Computed values

clean Si(111)-2×2 with adatoms, band of the antisymmetric C-H stretch of CH3 bonded to Si (2 modes per cell) at the reacting site after the step SiH3CH3(g) → SiH2CH3* + H* (at an adatom and the nearest rest atom (bare Si and bare Si)), 1.5 nm² supercell / rev-vdW-DF2 (remark: the product may have lower forms) / harmonic wavenumber (intensity-weighted mean) 3011 cm-1
amorphous SiO₂ surface with 4.1 OH groups per nm², band of the Si-O stretch of OH bonded to Si (mixed with the motion of the slab's own bonds; the lower in wavenumber of 2 such; one mode per cell) at the reacting site before the step O-H* + SiHCl3 → O-SiHCl2* + HCl, 1.5 nm² supercell / r2SCAN+rVV10 (remark: such values missed their lab check in r2SCAN+rVV10; one small patch, and a learned potential made the glass; less sure, as it couples to atoms that were held) / harmonic wavenumber 924 cm-1 / harmonic wavenumber with D in place of H 907 cm-1